DFT results

When the aqueous cleavage of the Si-O bond of Si(OH)3-OH by water (no further explicit waters, etchant at 1 mol/L, associative path) is calculated with PBE0-D3(BJ)/SMD//B3LYP-D4 (remark: this method missed its lab check), the Gibbs free energy barrier at 25 °C (largest rise from the reactants or any preceding minimum) is 135.9 kJ mol⁻¹ and the common logarithm of the transition-state theory (TST) rate per bond per second in pure water at 25 °C is -11.0.
We ran optB86b-vdW on r2SCAN geometries on Ir solute in Ta2N (tantalum heminitride) [P-31m] (chemical potentials bounded by the elemental phases or spontaneous vacancy formation, competing compounds not considered) (remark: the same calculation in r2SCAN missed its lab check) and found that its equilibrium activation energy for diffusion by the Ta vacancy mechanism, relative to its most stable site (Ta-rich limit) is 5.39 eV and its equilibrium activation energy for diffusion by the Ta vacancy mechanism, relative to its most stable site (N-rich limit) is 3.84 eV.
We ran HSE06 on r2SCAN geometries on an O atom (bonded to 4 In; to 3 In without the defect; 2.45 Å from the defect) at an O vacancy holding one H (charge +1; as H on metal; the missing O was bonded to 3 In and 1 Zn; nearest metals In at 1.9 Å, In at 2.3 Å, In at 2.3 Å, Zn at 2.7 Å and In at 3.3 Å) in amorphous ternary oxide containing indium and zinc in a mole ratio of 2 to 1 (remark: such values missed their lab check; a learned potential made the glass) and found that its ¹⁷O quadrupole coupling constant (C_Q) is 3.66 MHz.
We ran HSE06 on r2SCAN geometries on a Ga atom (bonded to 5 O; 3.64 Å from the defect) at an O vacancy (charge 0; the missing O was bonded to 1 In and 2 Ga; nearest metals Ga at 1.5 Å, In at 1.9 Å, Ga at 2.2 Å, Ga at 3.4 Å and Ga at 3.5 Å) in amorphous In-Ga-Zn oxide (In:Ga:Zn = 3:2:1) (remark: such values missed their lab check; a learned potential made the glass) and found that its gallium-71 quadrupolar coupling C_Q is 12.7 MHz.
We ran harmonic transition-state theory on r2SCAN+rVV10//rev-vdW-DF2 on the reaction Zr(CH3O)(MeCp)2(CH3)* + H* → Zr(CH3O)(MeCp)(CH3)* + MeCpH* on Si-terminated ZrSi2(021) (axes c < a < b) (MeCpH: 1-methylcyclopentadiene) (remark: the same calculation in rev-vdW-DF2 missed its lab check on barriers; the path may rise further; only an estimate, as no saddle converged) and found that its log10 of the forward reaction rate per site in s⁻¹ at unit coverages and 200 °C is -12.4, its log10 of the forward reaction rate per site in s⁻¹ at unit coverages and 300 °C is -7.9, its log10 of the forward reaction rate per site in s⁻¹ at unit coverages and 400 °C is -4.7 and its base-10 logarithm of the per-site reverse rate constant in s⁻¹ at 300 °C and unit coverages is -10.6.
When outward migration of sulfur at Pd(111) (S coverage 1.7 nm⁻², lowest-energy subsurface site (depth ≤ 2.15 Å) → lowest-energy adsorption site) is calculated with r2SCAN+rVV10 on rescaled rev-vdW-DF2 geometries (remark: not checked against measurements; a host atom moved far off its site), the effective barrier for the overall process, ZPE not included is 0.43 eV.
When gold replacing tantalum at the 71-degree mixed (1/2)⟨111⟩ dislocation in Ta (elemental tantalum) [Im-3m] (b = 1/2⟨111⟩, line direction ⟨111⟩, slip plane (110), defect spacing of 8.5 Å along the line) is calculated with DFT-PBEsol, the nearest-neighbor distance of Au at the dislocation core is 2.63 Å, the q_Löwdin(Au) at the dislocation core is 0.75 e, the lowest-energy site to core center distance is 1.4 Å and the excess Voronoi volume of its most stable site in the clean dislocation core is -4.4 %.
We ran r2SCAN+rVV10 on the band of the Si-O stretch of OH bonded to Si (mixed with the motion of the slab's own bonds; bend of OH bonded to Si; the 2nd highest in wavenumber of 3 such; 2 modes per cell) at the reacting site after the step O-H* + HfCl4 → O-HfCl3* + HCl on α-quartz SiO2(10-10) with 7.6 vicinal silanols per nm² (1.3 nm² cell) (remark: the product may have lower forms; less sure, as it couples to atoms that were held) and found that its proportion of the band due to the named motion is 54 %.
We ran DFT-r2SCAN on an O atom (bonded to 2 Ga and 1 Zn; 3.94 Å from the defect) at interstitial H (charge +1; as a hydroxyl; nearest metals Ga at 2.5 Å, Ga at 2.5 Å, Ga at 2.8 Å, Zn at 3.1 Å and Zn at 3.3 Å) in amorphous ternary oxide containing gallium and zinc in a mole ratio of 5 to 1 (remark: not checked against measurements; a learned potential made the glass; without the cell's charged background, about 0.2 eV higher per unit of positive charge; with the core hole its sign may differ) and found that its O 1s binding energy shift in the initial-state approximation, relative to the O mean in the pristine film is -0.02 eV and its initial-state O 1s core-level binding energy shift relative to the same atom in the defect-free structure is 0.14 eV.
We ran RPBE//rev-vdW-DF2 on AlBr adsorbed on Al-terminated D023-ZrAl3(110) (remark: the same calculation in rev-vdW-DF2 missed its lab check on binding energies; some starts fell apart, so it may be short-lived) and found that its adsorption Gibbs free energy ΔG_ads(T, p) at T = 200 °C and p = 10 Pa, harmonic approximation is -0.45 eV, its adsorption Gibbs free energy ΔG_ads(T, p) at T = 300 °C and p = 10 Pa, harmonic approximation is -0.21 eV and its adsorption Gibbs free energy ΔG_ads(T, p) at T = 400 °C and p = 10 Pa, harmonic approximation is 0.02 eV.
When a single Co adatom on Ir(111) under 1.5% of biaxial compression is calculated with r2SCAN+rVV10 (remark: this method missed its lab check on metal adatoms), the energy change on adsorbing an isolated atom on the surface (negative if bound) is -4.025 eV.
We ran r2SCAN ΔSCF on r2SCAN+rVV10 geometries on a surface Ga atom (bonded to 3 O, and to Cl of the adsorbate; 0.2 Å below the adsorbate-free surface's top heavy atom; one of 2 alike) beside reacted AlCl3 (split into AlCl2 (on Ga and O) and Cl (on Ga)) on pristine β-Ga2O3(010) (surface coverage 0.73 nm⁻²) (remark: its lab check passed, but had no case like this; the surface is metastable, as it has a lower form; other products may be lower) and found that its Ga 2p3/2 BE shift from the substrate signal is 0.14 eV, its initial-state contribution to the substrate-referenced gallium 2p3/2 binding-energy shift is 0.22 eV and its Ga 2p3/2 XPS shift due to final-state effects, measured from the substrate's own peak is -0.08 eV.
We ran r2SCAN+rVV10 on polar orthorhombic HfO2 (Pca2₁) with C on 1.56% of anion sites, charge-compensated by vacancies on 1.56% of O sites (zero stress, Hf32CO62 supercell, homogeneous switching via Pbcm with O atoms crossing the cation planes) (remark: this method missed its lab check; real films switch at far lower fields) and found that its intrinsic coercive field for forward switching, from the steepest slope of the energy path is 18.8 MV/cm and its intrinsic coercive field for backward switching, from the steepest slope of the energy path is 18.8 MV/cm.
We ran HSE06 ΔSCF on r2SCAN+rVV10 geometries on a surface Hf atom (bonded to 6 O, and to Cl of the adsorbate; 1.1 Å below the adsorbate-free surface's top heavy atom) beside intact adsorbed BCl3 on bare monoclinic-phase HfO2 (001) substrate (surface coverage 0.95 nm⁻²) (remark: its lab check passed, but had no case like this; the surface is metastable, as it has a lower form; its calibration, in a metal, may not carry over; at best metastable, as a reacted form is lower; a bond of the surface opens; less sure for a transition metal in a compound) and found that its Hf 4f7/2 BE (vs. E_vac of the adsorbate-free surface, one-point calibration to experiment) is 21.84 eV.
We ran HSE06 at r2SCAN's lattice on the nitrogen–vacancy centre (Va_C–N_C) in diamond (carbon) (charge -1, C3v symmetry, atom: the defect's N, with 3 C as neighbours) and found that its highest single-atom vibrational wavenumber with all other atoms frozen is 962 cm-1.
We ran r2SCAN on HSE06 geometries on Mn replacing Si (Mn_Si) in 3C-carborundum (3C polytype, charge 0, spin 3/2, about Cs symmetry, nucleus: Si with 4 C at 1.87 to 1.89 Å, 3.12 Å from the atom with the most spin, mean of 2 alike) and found that its local spin population from Voronoi analysis is 0.023 electrons.
When ScAl [Pm-3m] is calculated with PBEsol on rescaled r2SCAN geometries (remark: not checked against measurements), the bulk ballistic conductance per unit area along [010] at 300 K is 0.372 ×10¹⁵ S/m².
We ran optB88-vdW//rev-vdW-DF2 on the Mo–(CH3)3CN bond scission step Mo((CH3)3CN)2(N(CH3)2)2* → Mo((CH3)3CN)(N(CH3)2)2* + (CH3)3CN* on an Mo(321) surface carrying 7.8 O atoms nm⁻² (slab cell with a surface area of 1.67 nm²) (remark: the same calculation in rev-vdW-DF2 missed its lab check on clean surfaces' barriers) and found that its transition-state level on the energy profile, with the gas-phase reactant as zero is -2.45 eV.
When the 17 non-hydroxyl O atoms (those within 4 Å of the defect) at an O vacancy holding two H (charge +2; as one H on metal and a hydroxyl; the missing O was bonded to 3 In; nearest metals In at 2.1 Å, In at 2.1 Å, In at 2.2 Å, In at 3.0 Å and In at 3.5 Å) in amorphous indium gallium zinc oxide with an atomic ratio of In:Ga:Zn = 4:1:1 is calculated with DFT-r2SCAN (remark: not checked against measurements; a learned potential made the glass; the structure isn't a minimum in HSE06; without the cell's charged background, about 0.2 eV higher per unit of positive charge), the mean initial-state ΔEB(O 1s) relative to the same atoms with no defect is 0.21 eV.
We ran LAK on r2SCAN geometries on a hydroxyl's O at interstitial H (charge +1) in amorphous indium gallium zinc oxide with an atomic ratio of In:Ga:Zn = 5:1:6 (remark: such values missed their lab check; a learned potential made the glass; some sites aren't minima in HSE06; some sites include a lasting rearrangement of the glass) and found that its mean magnitude of the ¹⁷O quadrupolar coupling constant C_Q over the 8 sites coordinated by 1 In and 2 Zn is 5.17 MHz.
When Hf(cyclo[CCHCHCHCH])CpCl2 adsorbed on Hf/N-terminated HfN(100) is calculated with r2SCAN+rVV10//rev-vdW-DF2 (remark: the same calculation in rev-vdW-DF2 missed its lab check), the energy of formation from Hf(s), CH4(g), HCl(g) and H2(g) is 4.04 eV.
When polar orthorhombic (Pca21) Hf0.25Zr0.75O2 with Y on 6.25% of the cation sites and compensating vacancies on 1.56% of the O sites (stress-free, one quasi-random Zr23Hf7Y2O63 cell, uniform polarization reversal with oxygen crossing the cation planes, through Pbcm) is calculated with r2SCAN+rVV10, the average relative displacement of anions and cations on polarization reversal is 0.710 Å and the path-averaged effective charge of an anion is -2.02 e.
We ran PBEsol on r2SCAN geometries on Cu replacing Ta (Cu_Ta) in Ta4N3 [I4/mmm] (rocksalt superstructure with ordered vacancies, minimum over the inequivalent sites) (remark: not checked against measurements) and found that its Cu impurity formation energy, referenced to bulk Cu and bulk Ta is 2.03 eV.
We ran ωB97M-V/C-PCM//B3LYP-D4 on the aqueous cleavage of the Si-N bond of Si(NH2)2(OH)-NHSiH3 (a cluster model of silicon nitride) by acid hydrolysis with H3O⁺ (6 further explicit waters, etchant at 1 mol/L, associative path) (remark: this method missed its lab check; the change with temperature is unreliable; probably overstates the barrier, as another protonated group would leave first; ωB97M-V's Si-N barriers are far below those from measured etch rates) and found that its log10(k_Eyring/s⁻¹) per bond at 80 °C with 1 mol/L etchant is 1.5 and its log10(k_Eyring/s⁻¹) per bond at 160 °C with 1 mol/L etchant is 3.5.
When Ca replacing Si (Ca_Si) in Si2CN4 (silicon carbodiimide nitride) [Aea2] is calculated with DFT-r2SCAN (remark: this charge state isn't settled), the nearest-neighbour Ca–N distance, charge state +4 is 2.43 Å, the distance of the Ca atom from the lattice site, charge +4 is 3.60 Å, the nearest-neighbour Ca–N distance, charge state +1 is 2.33 Å, the distance of the Ca atom from the lattice site, charge +1 is 1.86 Å, the nearest-neighbour Ca–N distance, charge state -1 is 2.22 Å and the distance of the Ca atom from the lattice site, charge -1 is 0.78 Å.
We ran DD-PBE0 on HSE06 geometries on N replacing O neighboring Ga replacing In (N_O–Ga_In) in bixbyite indium sesquioxide (charge 0, spin 1/2, on the In site with 6 O at a mean 2.19 Å, about C1 symmetry, nucleus: In with 6 O at 2.13 to 2.23 Å, 4.19 Å from the atom with the most spin) (remark: the sign means little, as η is near 1) and found that its ¹¹⁵In nuclear quadrupole coupling constant is 103 MHz.
We ran r2SCAN+rVV10 on a short-circuited Ru(0001)/wurtzite Al0.67Sc0.33N(0001)/Ru(0001) capacitor (8 cation planes thick, ordered alloy with zigzag chains of the rarer cation, hcp Ru strained to fit the film, abrupt single-domain model, with 2/3 N added for each outermost cation at its top interface, polarized toward the top interface, at the interface that the polarization points toward) (remark: not checked against measurements) and found that its interface distance d from the film's terminal cations to the electrode's first atomic layer is 3.00 Å, its buckling of the first electrode layer is 0.14 Å, its net Bader charge on the half of the electrode adjacent to the interface is 3.30 e/nm², its average net charge on the film's outermost nitrogen atoms from Bader analysis is -1.80 e and its greatest out-of-plane protrusion of the film's N atoms past its interfacial cation layer is 1.80 Å.
When the aqueous equilibrium [In(C4H4O6)(H2O)4]⁺ + H2O ⇌ [In(C4H4O6)(OH)(H2O)4] + H⁺ (ligand, in any protonation state: L-tartrate) is calculated with PBE0-D3(BJ)/SMD//B3LYP-D4 with 12 explicit outer waters (remark: the same calculation in ωB97M-V/SMD missed its lab check; the method's mean absolute error on like measurements is 2.2 log units), the −log₁₀ Ka (T = 25 °C) is 0.3.
When Au in an interstitial position (Au_i) in stibnite antimony(III) sulfide [Pnma] is calculated with DFT-HSE06 (remark: a lower state may be missing; this method missed its lab check), the lowest stable defect charge state is -1 e.
When an In atom (bonded to 5 O; 3.99 Å from the defect) at interstitial H (charge +1; as a hydroxyl; nearest metals In at 2.3 Å, Ga at 2.4 Å, Ga at 2.7 Å, In at 3.0 Å and In at 3.2 Å) in amorphous In-Ga oxide (In:Ga = 2:1) is calculated with HSE06 on r2SCAN geometries (remark: such values missed their lab check, which had only other elements; a learned potential made the glass), the ¹¹⁵In quadrupole coupling C_Q (eQV_zz/h) is -289 MHz.
When CHOH* dissociating to HCO* + H* on Al/Cu-terminated θ-CuAl2(101) is calculated with harmonic transition-state theory on rev-vdW-DF2 (remark: this method missed its lab check on barriers), the log10 k_fwd (s⁻¹) at 200 °C is 7.9, the log10 k_fwd (s⁻¹) at 300 °C is 8.8 and the log10 k_fwd (s⁻¹) at 400 °C is 9.4.
We ran DFT-r2SCAN on rutile GeO2 (P42/mnm) with Ta on 4.17% of the Ge sites (1.5×10²¹ cm⁻³) (periodic array of neutral dopants, at the undoped r2SCAN lattice, site symmetry mmm) (remark: not checked against measurements) and found that its avg. NN bond length at the Ta atom is 1.990 Å, its shortest Ta nearest-neighbor distance is 1.984 Å, its longest bond length around Ta is 1.993 Å, its magnitude of the Ta off-centring from the lattice site is 0.00 Å, its net magnetisation per impurity atom is 0.86 μ_B and its average bond length of the replaced host atom before doping is 1.888 Å.